rhombohedral In2Ti2Ta2N3 (R-3m) was studied in r2SCAN, where its shear modulus of elasticity equals 102 GPa and its Young's modulus E equals 259 GPa. monoclinic LuY9Co8Al6 (Pm) was studied in r2SCAN, where its shear modulus of elasticity equals 36 GPa and its Young's modulus E equals 93 GPa. orthorhombic Ca7Cu8NiO16 (Fmm2) was studied in r2SCAN+U, where its shear modulus of elasticity equals 46 GPa and its Young's modulus E equals 122 GPa. Within r2SCAN, tetragonal Ba3Y2O5F2 (I4/mmm) is found to have a shear modulus of elasticity of 38 GPa and a Young's modulus E of 100 GPa. Within r2SCAN, orthorhombic NbMoFeCoSi2 (Pmn21) is found to have a shear modulus of elasticity of 111 GPa and a Young's modulus E of 282 GPa. Y4PoTe5 (Fdd2) was studied in r2SCAN+rVV10, where its shear modulus of elasticity equals 23 GPa and its Young's modulus E equals 56 GPa. Within r2SCAN, trigonal Co8Ir15Zn9 (P3m1) is found to have a shear modulus of elasticity of 120 GPa and a Young's modulus E of 309 GPa. Within r2SCAN+U, Fe3Al2Si3O12 (Cc) is found to have a shear modulus of elasticity of 96 GPa and a Young's modulus E of 244 GPa. When Fe3Al2Si3O12 (almandine, Ia-3d) is measured, the Young's modulus is 241.8 GPa. When Fe3Al2Si3O12 (garnet, Ia-3d) is measured, the shear modulus is 98 GPa (298 K). Within r2SCAN, orthorhombic HoOF (Pnma) is found to have a shear modulus of elasticity of 51 GPa and a Young's modulus E of 137 GPa. TiTa4N5 (R-3m) was studied in r2SCAN, where its shear modulus of elasticity equals 223 GPa and its Young's modulus E equals 550 GPa. Within r2SCAN, monoclinic Li2CaLuMgAlN4 (P21/m) is found to have a shear modulus of elasticity of 103 GPa and a Young's modulus E of 242 GPa. orthorhombic CoPO4 (Cmcm) was studied in r2SCAN, where its shear modulus of elasticity equals 71 GPa and its Young's modulus E equals 172 GPa. Hf5Tl2B8 (P-6m2) was studied in PBEsol, where its shear modulus of elasticity equals 100 GPa and its Young's modulus E equals 253 GPa. Within r2SCAN, orthorhombic TaNi3 (Pmmn) is found to have a shear modulus of elasticity of 90 GPa and a Young's modulus E of 241 GPa. Ru2Si2O9 (Cm) was studied in r2SCAN+rVV10, where its shear modulus of elasticity equals 33 GPa and its Young's modulus E equals 85 GPa. tetragonal TiTa2O3 (P4/mmm) was studied in r2SCAN, where its shear modulus of elasticity equals 161 GPa and its Young's modulus E equals 403 GPa. Within r2SCAN, KAu3S2 (P-3m1) is found to have a shear modulus of elasticity of 4 GPa and a Young's modulus E of 11 GPa. monoclinic W6O17 (P2/m) was studied in r2SCAN, where its shear modulus of elasticity equals 76 GPa and its Young's modulus E equals 198 GPa. monoclinic Ba3Y2Zr2Si16N28 (Cm) was studied in r2SCAN, where its shear modulus of elasticity equals 121 GPa and its Young's modulus E equals 302 GPa. Within r2SCAN+rVV10, tetragonal GaAlSb2 (P-4m2) is found to have a shear modulus of elasticity of 33 GPa and a Young's modulus E of 84 GPa. Within r2SCAN+rVV10, monoclinic Nd6IrTe5 (C2/m) is found to have a shear modulus of elasticity of 32 GPa and a Young's modulus E of 81 GPa. tetragonal Mg8Ga11Sn8As27 (I-4) was studied in r2SCAN, where its shear modulus of elasticity equals 30 GPa and its Young's modulus E equals 77 GPa. rhombohedral CuVO3 (R3c) was studied in r2SCAN+U, where its shear modulus of elasticity equals 36 GPa and its Young's modulus E equals 100 GPa. Within r2SCAN, tetragonal NbPt (P4/nmm) is found to have a shear modulus of elasticity of 60 GPa and a Young's modulus E of 164 GPa.